Computed values

Formula	Case	Functional	Remark	Thermochemical threshold energy at 0 K [eV]
the gas-phase ion-pair formation e⁻ + AuCl3 → AuCl2⁺ + Cl⁻ + e⁻	-	CCSD(T)//ωB97X-D3(BJ)	not checked against measurements; a ground state's spin is unsure	8.63
the gas-phase ion-pair formation e⁻ + MoO2(NH2) → MoO2⁺ + NH2⁻ + e⁻	-	ωB97M-V//ωB97X-D3(BJ)	not checked against measurements	12.15
NbCl4(PH3)⁻ + Cl dissociation channel of electron attachment to an isolated NbCl5(PH3) molecule	-	PBE0-D3(BJ)//ωB97X-D3(BJ)	not checked against measurements	0.42
dissociative ionization of gaseous MoFCl into MoCl + F⁺ + 2 e⁻ by electron impact	-	B2GP-PLYP-D3(BJ)//ωB97X-D3(BJ)	not checked against measurements	22.47
dissociative ionization of gaseous MoOBr into MoBr + O⁺ + 2 e⁻ by electron impact	-	CCSD(T)//ωB97X-D3(BJ)	not checked against measurements; a large triples correction	19.80
the gas-phase dissociative ionization e⁻ + SnCl4(NCMe) → SnCl3(NCMe) + Cl⁺ + 2 e⁻	NCMe: acetonitrile	ωB97M-V//ωB97X-D3(BJ)	not checked against measurements	16.45
the gas-phase ion-pair formation e⁻ + TeH(SiH3) → Te(SiH3)⁺ + H⁻ + e⁻	-	B2GP-PLYP-D3(BJ)//ωB97X-D3(BJ)	not checked against measurements	10.58
gas-phase dissociative ionization e⁻ + GeMe(NMe2) → GeMe⁺ + NMe2 + 2 e⁻	-	ωB97M-V//ωB97X-D3(BJ)	not checked against measurements	10.14
the gas-phase ion-pair formation e⁻ + SiCl4(NHMe2) → SiCl3(NHMe2)⁺ + Cl⁻ + e⁻	-	B2GP-PLYP-D3(BJ)//ωB97X-D3(BJ)	not checked against measurements	5.55
gas-phase dissociative ionization e⁻ + SnMe3F → SnMe2F⁺ + CH3 + 2 e⁻	-	B2GP-PLYP-D3(BJ)//ωB97X-D3(BJ)	not checked against measurements	9.95
gas-phase dissociative electron attachment e⁻ + AsHPh → AsH⁻ + Ph	-	r²SCAN-D4//ωB97X-D3(BJ)	not checked against measurements	1.91
dissociative electron attachment to gas-phase C2F5I yielding I⁻ and C2F5	parent molecule: pentafluoroiodoethane	r²SCAN-D4//ωB97X-D3(BJ)	not checked against measurements	-0.89